DFT results

Task: estimate the r2SCAN+rVV10 result for monoclinic BaGeTe3 (C2/m, no. 12).
Answer: energy separation between the two highest valence bands 0.25 eV

Task: estimate the DFT (r2SCAN) result for tin-119 Mössbauer spectra of tetragonal Bi3SnPd12 (P4/mmm, no. 123).
Answer: Sn Mössbauer shift δ (w.r.t. CaSnO3 or SnO2) 1.67 mm/s, ΔE_Q(Sn) 0.15 mm/s, EFG V_zz (Sn) -1.79 ×10²¹ V/m² and quadrupole asymmetry parameter for tin 0.00